Hf1 In2 O5 [Pnma] | DFT-r2SCAN | volume 12.8 Å³ per atom
Te2S3 [P3221] | DFT-r2SCAN | volume 30.4 Å³ per atom
ZrAgIn [F-43m] | DFT-r2SCAN | volume 22.6 Å³ per atom
K3 Rh2 [P4/nmm] | DFT-r2SCAN | volume 42.9 Å³ per atom
Be3 Mo2 N6 W1 [P3m1] | DFT-r2SCAN | volume 8.8 Å³ per atom
F1 Ge2 S4 [C222₁] | r²SCAN+rVV10 | volume 22.7 Å³ per atom
Al4 Ge1 Hf1 Sb1 [P4/nmm] | DFT-r2SCAN | volume 18.6 Å³ per atom
Pt1 Te4 Ti2 [C2/m] | r²SCAN+rVV10 | volume 26.3 Å³ per atom